{"formula": "Ag1 Al1 Te4 Zn2", "sg": "I4̄2m", "xc": "the study of doping limits (r2SCAN, against HSE06's band edges)", "n-type doping limit below the conduction band minimum [eV]": 0.78, "p-type dopability limit above the valence band edge [eV]": 0.24}
{"formula": "Sc2Mo3O12", "sg": "Pbcn", "case": "interstitial Zn", "xc": "the study of a defect (r2SCAN, against HSE06's band edges)", "defect formation energy E_f (EF at midgap, most favorable chemical potentials) [eV]": -0.41, "energy to form the interstitial from its elemental reservoir at a mid-gap Fermi level [eV]": -1.46}
{"formula": "Ag2 In2 S5 Zn1", "sg": "Cm", "case": "V(S)⁰ defect, S-rich", "xc": "r2SCAN+rVV10", "E_f [eV]": 1.67}
{"formula": "huntite-type YGa₃(BO₃)₄", "xc": "hybrid DFT (HSE06)", "calculated Eg^dir [eV]": 7.05}
{"formula": "Hf2 O1", "sg": "Pnnm", "case": "(100) slab", "xc": "DFT (r2SCAN)", "WF [eV]": 4.34}
{"formula": "CoSi3P3", "sg": "P21", "xc": "DFT (r2SCAN)", "electronic part of the relative permittivity at the r²SCAN level": 16.31}
{"formula": "LaCu5Sn", "sg": "P63/mmc", "xc": "DFT (r2SCAN)", "bulk elastic modulus [GPa]": 108}
{"formula": "ZnHf4N3", "sg": "P63/mmc", "xc": "DFT (PBEsol)", "net magnetization [μ_B/atom]": 0.00}